r²SCAN run on H at the (10-13)[1-210] symmetric tilt grain boundary of hcp Ru, substituting for Ru 0.5 Å from the boundary plane, one solute atom per 0.67 nm² (remark: this method missed its lab check; the solute relaxes over 1 Å off that site) finished: E_seg vs. interstitial solute in bulk Ru (E_seg < 0: segregation favored) = 1.51 eV